Calculated properties

At the PBEsol+D3(BJ) level, monoclinic MgCd$_{2}$ZnO$_{4}$ (magnesium cadmium zinc oxide) (Pm) shows a reciprocal of the direction-averaged inverse hole effective mass of 0.325 m_0.
According to GFN1-xTB (tight binding), monoclinic GeSi$_{9}$ (Cm) (under an applied pressure of 3 GPa) has a reciprocal of the direction-averaged inverse hole effective mass of 0.282 m_0.
At the DFT (r2SCAN) level, Rb3ScCl6 (Fm-3m) (remark: doubtful) shows a reciprocal of the direction-averaged inverse hole effective mass of 2.682 m_0.
According to GLLB-SC, tetragonal AlNbO$_{4}$ (aluminum niobium oxide) (P$\bar{4}$m2) (under an applied pressure of 10 GPa) has a reciprocal of the direction-averaged inverse hole effective mass of 1.800 m_0.
According to DFT-PBEsol, cubic NbFeP (niobium iron phosphide) (F$\bar{4}$3m) has a reciprocal of the direction-averaged inverse hole effective mass of 0.881 m_0, a Voigt–Reuss–Hill shear modulus of 113.5 GPa, a Young's modulus (Voigt–Reuss–Hill average) of 292.4 GPa, an elastic constant C$_{11}$ of 383.2 GPa and an elastic constant C$_{12}$ of 153.1 GPa.
At the DFT-PBEsol level, tetragonal BaAl$_{2}$ZrO$_{6}$ (barium aluminum zirconium oxide) (I$\bar{4}$2m) shows a reciprocal of the direction-averaged inverse hole effective mass of 0.971 m_0.
At the DFT (r2SCAN) level, orthorhombic Sc$_{2}$O$_{3}$ (scandium oxide) (Pna2$_{1}$) shows a reciprocal of the direction-averaged inverse hole effective mass of 2.489 m_0.
At the DFT-PBE level, tetragonal Ca$_{4}$AsBiO (I4mm) shows a reciprocal of the direction-averaged inverse hole effective mass of 0.260 m_0, a Voigt–Reuss–Hill shear modulus of 33.22 GPa, a Young's modulus (Voigt–Reuss–Hill average) of 80.53 GPa, an elastic constant C$_{11}$ of 98.21 GPa and an elastic constant C$_{12}$ of 27.24 GPa.
At the rev-vdW-DF2 level, trigonal Al$_{4}$Se$_{3}$S (P3m1) (using the Ga$_{4}$Se$_{3}$S cell parameters) shows a reciprocal of the direction-averaged inverse hole effective mass of 0.406 m_0.
According to PBE+D3(BJ), SrC2N2Se2 (C2/c) (-3.6% uniaxial strain along [001], other dimensions held) (remark: doubtful) has a reciprocal of the direction-averaged inverse hole effective mass of 2.086 m_0.
At the DFT-PBE level, trigonal Zn$_{2}$SSe (P3m1) (under biaxial strain of -3% in the (0001) plane) shows a reciprocal of the direction-averaged inverse hole effective mass of 0.324 m_0, a strain energy per atom of 17.43 meV per atom and an average in-plane stress (σ$_{xx}$ + σ$_{yy}$)/2 (tensile > 0) of -4.258 GPa.
At the DFT-PBEsol level, rhombohedral PbCdSSe (R3m) shows a reciprocal of the direction-averaged inverse hole effective mass of 0.415 m_0.